With DFT-r2SCAN, we obtain for Mn$_{5}$Co (010) (space group #65) a surface energy of 1.63 J/m2.
Calculations on Hf$_{2}$CuGe$_{2}$ (210) (space group #127) with DFT-r2SCAN yield a surface energy of 1.53 J/m2.
With DFT-r2SCAN, we obtain for Sc$_{2}$Cu$_{17}$ (01$\bar{1}$5) (space group #166) a surface energy of 1.64 J/m2.
With DFT-r2SCAN, we obtain for Ga$_{8}$SbP$_{7}$ (311) (space group #216) a surface energy of 0.95 J/m2.
Calculations on Ca$_{4}$SeS$_{3}$ (310) (space group #221) with DFT-r2SCAN yield a surface energy of 0.69 J/m2.
With DFT-r2SCAN, we obtain for Nb$_{5}$GaSb$_{2}$ (321) (space group #140) a surface energy of 1.84 J/m2.
With DFT-r2SCAN, we obtain for the (10-10) surface of Zr3Co2In3 (space group P-62m) a surface energy of 1.51 J/m2.
Calculations on the (11-20) surface of Sr3Ga2O6 (space group R-3m) with DFT-r2SCAN yield a surface energy of 1.05 J/m2.
Calculations on MnZr$_{2}$Se$_{4}$ (201) (space group #12) with DFT-r2SCAN yield a surface energy of 0.51 J/m2.
Calculations on LaAgTe$_{2}$ (011) (space group #14) with DFT-r2SCAN yield a surface energy of 0.39 J/m2.
With r²SCAN+rVV10, we obtain for Ag$_{2}$InBSe$_{4}$ (101) (space group #82) a surface energy of 0.40 J/m2.
Calculations on KAu$_{3}$Cd$_{2}$ (110) (space group #63) with DFT-r2SCAN yield a surface energy of 0.54 J/m2.
With DFT-PBEsol, we obtain for V$_{3}$N$_{2}$ (110) (space group #31) a surface energy of 2.71 J/m2.
Calculations on the (010) surface of VO (space group Pmmn) with r²SCAN+U yield a surface energy of 1.36 J/m2.
With DFT-r2SCAN, we obtain for SrAuAs (11$\bar{2}$3) (space group #194) a surface energy of 0.77 J/m2.
Calculations on Y$_{2}$CuGe$_{3}$ (21$\bar{3}$1) (space group #191) with r²SCAN+rVV10 yield a surface energy of 1.23 J/m2.